First-principles data

crystal, space group, system, lab value, theory, remark, result
Al2Co3Ti5, No. 123, "(110)-oriented surface, film thickness 8.1 Å", -, DFT (PBEsol), -, spin polarization near the Fermi level 0.61 %; maximum site-projected spin moment 0.059 μ_B
Cu10SrZr, No. 47, "palladium substitutional on copper (site 2 of 5), 1 out of 20", -, MS-PBEl, -, mean density of states in a window of roughly ±0.4 eV centred on EF 0.516 states/eV per atom
Al2Pd, No. 225, -, -, r²SCAN+rVV10+SOC, doubtful, mean density of states in a window of roughly ±0.4 eV centred on EF 0.330 states/eV per atom
NbPd4Pt, No. 65, "(100)-oriented surface, film thickness 7.8 Å", -, r2SCAN meta-GGA, -, surface energy 2.0 J m-2
Au2Cl3F, No. 5, -, -, rVV10, -, D_calc 6.228 g/cm^3; average nearest-neighbor distance ⟨dNN⟩ 2.292 Å; F–neighbour distance averaged over the 2 closest atoms 2.140 Å; Cl–neighbour distance averaged over the 2 closest atoms 2.445 Å
Ir2La5Sn, No. 69, "neutral lanthanum vacancy (3-fold site), calculated in a cell of 32 atoms", -, r2SCAN meta-GGA, -, average outward relaxation of the first-neighbor shell around the defect 0.225 Å; max. displacement of host atoms 0.935 Å
Pb4CdTe5, -, "(100) film, about 8 Å thick ({322} on the underlying cubic axes), with Se for the outermost Te", -, HSE06 hybrid DFT, -, E_vac − E_CBM 4.0 eV
FeB-type titanium monosilicide, No. 62, "magnesium substitutional on silicon, 6.25% Mg doping", -, optB86b-vdW, -, mean density of states in a window of roughly ±0.4 eV centred on EF 0.490 states/eV per atom
stannous sulfide, No. 19, -, "SnS (orthorhombic, Pnma): band gap = 1.08 eV", HISS, -, calculated bandgap 2.0 eV
Cr7Se8, No. 12, -, -, HISS, -, maximum site-projected spin moment 3.612 μ_B
CuMgSb, No. 36, "selenium substitutional on antimony, 1 out of 8", -, PET-MAD-S 1.6 (machine-learned potential), -, ΔE_sub -0.3 eV
KPZn, No. 194, "(11-20)-oriented surface, film thickness 10.1 Å", -, HISS, -, E_vac − E_VBM 4.5 eV
WRhPtNi, I-4m2, "Cu substituting for Pt, 1 in 8", -, r2SCAN meta-GGA, -, ΔE_sub 1.1 eV
Nb2CN, P-6m2, "(11-20) surface, 4.5 Å film", -, v2-sregTM, -, mean density of states in a window of roughly ±0.2 eV centred on EF 0.728 states/eV per atom
K3NaSn2Zn2, No. 6, "calcium substitutional on potassium (site 3 of 3), 1 out of 12", -, r²SCAN+rVV10, doubtful, ΔE_sub -0.2 eV
BaGePd, No. 198, "(001)-oriented surface, film thickness 13.5 Å", -, r2SCAN meta-GGA, -, mean density of states in a window of roughly ±0.2 eV centred on EF 0.487 states/eV per atom
Co4PdSc5, No. 123, "(110)-oriented surface, film thickness 8.7 Å", -, PET-OMat-S (machine-learned potential), -, surface energy 1.4 J m-2
Al3N2P, No. 8, "neutral aluminum vacancy (site 2 of 6), calculated in a cell of 36 atoms", -, HSE06 hybrid DFT, -, calculated maximum gap around the Fermi energy 0.941 eV; calculated energy of the lowest unoccupied state relative to the highest occupied state 0.000 eV
spinel nickel orthogermanate, -, "chlorine substitutional on oxygen, 1 out of 32", -, r²SCAN+rVV10, -, ΔE_sub 3.9 eV
PtPdAgGa, P4mm, -, -, HSE06 hybrid DFT, -, formation energy -0.6 eV per atom
Al5As3BN3, No. 156, "neutral nitrogen vacancy (site 1 of 3), calculated in a cell of 48 atoms", -, HSE06 hybrid DFT, -, mean density of states in a window of roughly ±0.4 eV centred on EF 0.102 states/eV per atom
As2NNi2Sr2, No. 12, "(010)-oriented surface, film thickness 5.9 Å", -, r²SCAN+rVV10, -, surface energy 1.2 J m-2
A15 V3Pd, Pm-3n, "Na substituting for V, 1 in 24", -, HSE06 hybrid DFT, -, mean density of states in a window of roughly ±0.4 eV centred on EF 0.783 states/eV per atom
RuNiSi, P3m1, "Co substituting for Ni (next to 3 Ni, 6 Ru and 5 Si), 1 in 12", -, DFT (PBEsol), -, ΔE_sub 0.0 eV